Calculated properties

* AgPd5Mg4 in P4/mmm: DFT (r2SCAN) plasma energy ħω_p 6.04 eV, √⟨v_F²⟩ 8.76 ×10⁵ m/s, ρ·λ 12.6 ×10⁻¹⁶ Ω m², lowest free-carrier plasma energy 5.11 eV, largest principal plasma frequency 6.45 eV, ρ × λ (best axis) 10.6 ×10⁻¹⁶ Ω m²
* Al4Pd2Li in R-3m: DFT (r2SCAN) V/N 15.3 A^3/atom
* monoclinic ZrO2 in P21/c: DFT (r2SCAN) main component Vzz of the EFG tensor at Zr 5.55 ×10²¹ V/m², zirconium electric field gradient (EFG) asymmetry parameter 0.06, abs(CQ) for Zr 23.6 MHz, Zr NQR frequency ν_NQR (highest line) 7.08 MHz
* CaY2Au6 in P6/mmm: DFT (r2SCAN) Ca-3d N(EF) per eV per Ca atom 0.33, Y-4d N(EF) per eV per Y atom 1.07, Au-5d N(EF) per eV per Au atom 0.060